Calculated properties

compound, symmetry, theory, average volume per atom [A^3/atom]
Si4GeSn3, Cmm2, DFT-r2SCAN, 25.5